Simulation summary

* ZrTaC2, (010)-cut slab, about 9 Å thick, with W for the outermost Ta: DFT (LDA) computed band gap 0.00 eV
* MgAg2SiS4 (I-42m): DFT-HSE06 computed band gap 2.67 eV